Simulation summary

formula  space group  functional  remark  mixing enthalpy with respect to C2/m Sr6S5Se and C2/m Sr6Te5Se [meV per atom]
Sr6Te3S2Se  #5  HSE12s  doubtful: it includes the strain energy of another functional's geometry  38.64